Computed values

AgMg2InTe4 (space group I-42m) was studied in HSE, where its computed least direct gap equals 2.06 eV.
Within r2SCAN+rVV10, GdSbI6 (space group C2) is found to have a shear modulus of 7 GPa and a Young's modulus of 17 GPa.
RhPd2 (space group I4/mmm) was studied in r²SCAN, where its net magnetic moment equals 0.8 μB/atom.
Within GGA-PBEsol, Ti5CuSn3 (space group P63/mcm) is found to have a shear modulus of 77 GPa and a Young's modulus of 192 GPa.
ordered GeTe0.75Se0.25 (space group P-1) was studied in r2SCAN+D4, where its net magnetic moment equals 0.0 μB/atom.
The (001) surface of Sc4Ni3Ir (space group Pmmm) was studied in r²SCAN, where its adsorption energy of whole CH4 in r2SCAN equals -0.13 eV.
Within r²SCAN, Ti6Ni16Ge7 (space group Fm-3m) is found to have a spin polarisation of the current, negative for the minority spin of 0.00 %, a lowest plasma frequency of any direction of 1.99 eV, a highest plasma frequency of any direction of 1.99 eV, a resistivity times mean free path of 24.5 10⁻¹⁶ Ω m², a resistivity times mean free path, along the best axis of 24.5 10⁻¹⁶ Ω m² and a resistivity times mean free path, along the worst axis of 24.5 10⁻¹⁶ Ω m².
Within r²SCAN, BeAlH5 (space group P21) is found to have a net magnetic moment of 0.0 μB/atom.
Gd12Ta3VO28 (space group C2/m) was studied in r²SCAN (remark: the magnetic order is undecided), where its net magnetic moment equals 0.0 μB/atom.
Hg15Cd16RhO16Se16 (space group P1) was studied in r²SCAN, where its volume equals 21 Å³/atom.
Cu16Zn8SnGe7S32(112) (space group P-42m) was studied in r²SCAN (remark: may be polar), where its surface energy equals 0.6 J/m2.
Within r2SCAN+rVV10, Ca2Cd2Bi3 (space group C2/m) is found to have a formation energy of -0.6 eV/atom.
Be in an interstitial position (Be_i) in A15 Nb3Si (space group Pm-3n) was studied in r²SCAN (remark: with the framework broken), where its binding energy of one added Be atom equals -1.92 eV.
chalcopyrite MgGeAs2 was studied in r²SCAN, where its adsorption energy of H2O by r2SCAN equals -1.35 eV.
Within r²SCAN, a neutral Bi vacancy defect (Vac_Bi) in Ca2BiScO6 (space group P21/c) (bismuth chemical potential at its upper limit) is found to have a formation energy of 8.9 eV.
Within r²SCAN, Hg2Nb2O7 (space group Fd-3m) is found to have a density of 8.06 g/cm³, an energy above competing phases of -11 meV/atom and a cohesive energy of 5.06 eV/atom.